First-principles data

When Cd2SeS in P-4m2 (+1.5% biaxial strain in the (001) plane) is calculated with DFT-PBE, the lowest optical-branch frequency at the BZ center (negative for an imaginary mode) is 49.76 cm-1.

We ran HSE06+D3(BJ) on a 2D sheet of AsSbSTe2 (biaxial strain ε_∥ = +3.2%) (remark: doubtful) and found that its electron affinity is 5.06 eV.

We ran MACE-MPA-0+D3(BJ) (machine-learned potential) on CsAu3Se2 in P-3m1, trigonal (remark: doubtful: it relaxed to a cell whose proportions differ from the given one's by over 8%; without LO-TO splitting) and found that its maximum zone-center phonon frequency (no LO-TO splitting) is 234 cm-1.

When LiCaPb2 in F-43m is calculated with PET-MAD-S 1.6 (machine-learned potential), the formation energy per atom is -0.30 eV per atom.

When indium(II) telluride (InTe) in Fm-3m, cubic (2 GPa) is calculated with DFT-PBEsol, the D(E) averaged from about 0.2 eV below to about 0.2 eV above E_F is 0.427 states/eV per atom.

When Zn6SSe2Te3 in P3m1 is calculated with DFT-PBEsol, the calculated band gap is 0.44 eV.

When Ge2Sn in P3m1 (-0.75% biaxial strain in the (0001) plane) is calculated with DFT-PBE, the D(E) averaged from about 0.4 eV below to about 0.4 eV above E_F is 0.151 states/eV per atom and the mean in-plane stress (negative in compression) is -0.790 GPa.

When Ce2Pt2CdPb in Cm, monoclinic ((001) biaxial strain, ε_∥ = +4.5%, ε_⊥ = 0) is calculated with DFT-PBE, the maximum spin magnetic moment on a single atom is 0.741 μ_B and the mean in-plane stress (negative in compression) is 4.690 GPa.